DFT results

| compound | symmetry | case | theory | calculated band gap Eg [eV] |
|---|---|---|---|---|
| HfSiC2 | P63mc | - | HSE | 1.78 |
| lead(II) zirconate (PbZrO3) | Amm2 | at 6 GPa | HSE | 3.64 |
| GeHfO4 | Cmmm | - | GW (G₀W₀@PBE) | 3.03 |
| InAl2P2As | P3m1 | +2.25% shear strain between [1-100] and [11-20] | DFT-LDA | 0.52 |